DFT results

Formula & System & Method & Remark & Result \\
\hline
(111) face of silicon with one fluorine atom chemisorbed on each outermost atom & band of the Si-F stretch of F bonded to Si (one mode per cell), in-plane cell area of 1.2 nm² & r2SCAN+rVV10 & an idealized termination & ω$_{harm}$ 899 1/cm \\
hydroxylated (101) face of α-cristobalite SiO$_{2}$ with 4.9 OH nm⁻² present as single silanols & band of the Si-O stretch of OH bonded to Hf and Si (mixed with the motion of the slab's own bonds; one mode per cell) at the reacting site after the step O-HfCl3* + NH3 → O-HfCl2(NH2)* + HCl (earlier: HfCl4 binds at O-H and loses Cl as HCl), in-plane cell area of 1.6 nm² & r2SCAN+rVV10 & such values missed their lab check in r2SCAN+rVV10; the product may have lower forms & ω$_{harm}$ 836 1/cm; ω$_{harm}$ (D in place of H) 852 1/cm \\